Simulation summary

compound; symmetry; theory; mean density of states in a window of roughly ±0.2 eV centred on E_F [states/eV per atom]
In3AsSb2; #156; HSE; 0.020